Q: What does HSE06 on r2SCAN geometries give for a Ga atom (bonded to 4 O; to 5 O without the defect; 2.24 Å from the defect) at an O vacancy (charge +2; the missing O was bonded to 3 In and 1 Ga; nearest metals In at 2.2 Å, Ga at 2.2 Å, In at 2.4 Å, In at 2.9 Å and Zn at 3.5 Å) in non-crystalline InGaZnO₄ (remark: such values missed their lab check; a learned potential made the glass)?
A: The quadrupole coupling C_Q of ⁷¹Ga is 7.5 MHz.